Calculated properties

Ti2TaNbRu4 (P4/mmm, #123), +1.6% biaxial strain in the (001) plane
functional: PET-MAD-S 1.6 (machine-learned potential)
energy relative to the unstrained cell: 6.438 meV/atom
mean in-plane stress, positive in tension: 4.311 GPa

Pt2Cu3Al3 (P-6m2)
functional: DFT (PBEsol)
density of states within about 0.2 eV of the Fermi level: 0.448 states/eV per atom